| formula | system | functional | work function [eV] |
|---|---|---|---|
| CoCu4 | (0001) film, about 10 Å thick ({111} on the underlying cubic axes) | HSE06 | 4.68 |